DFT results

triclinic C16H14O7 (P-1, no. 2) by hybrid DFT (HSE06) -> theoretical least direct gap 2.60 eV, theoretical band gap with spin-orbit coupling 2.57 eV
tetragonal Pt4PdCo4 (I4/mmm, no. 139) by DFT (r2SCAN) -> unscreened plasma energy of free electrons 5.52 eV, least unscreened plasma energy over polarisations 5.33 eV, lowest plasmon 22.49 eV, plasmonic quality −ε1/ε2 at 633 nm 0.70, sunlight absorbed by an opaque piece 26 %, daylight through a 10 nm film 17 %
orthorhombic NiLa2Sb (Pnma, no. 62) by r²SCAN+rVV10 -> quadrupole coupling size (Sb) 59.9 MHz, highest NQR line (Sb) 16.5 MHz
cubic Al2Th (Fd-3m, no. 227) by DFT (r2SCAN) -> states at the Fermi level 0.88 per eV per atom